{"compound": "clean W(110) compared with amorphous SiO2 with an OH density of 4.1 nm⁻²", "system": "initial uptake of (cyclopentadienyl)tris(dimethylamido)hafnium after the inhibitor thiophene (100 Pa; a full layer wherever it stays), precursor pressure at the surface 10 Pa", "method": "transition-state theory on rev-vdW-DF2//r2SCAN+rVV10 (no better than guessing on published processes)", "remark": "this method missed its lab check on sticking probabilities; first steps on ideal surfaces, not a film's selectivity; one patch of a glass that a learned potential made; the slab has a lower form; this approach missed its lab check on selectivity; uptake on W(110) is rough", "log10 of the uptake rate on W(110) over that on SiO2 (150 °C)": -13.1, "log10 of the uptake rate on W(110) over that on SiO2 (250 °C)": -12.7, "log10 of the uptake rate on W(110) over that on SiO2 (350 °C)": -12.4}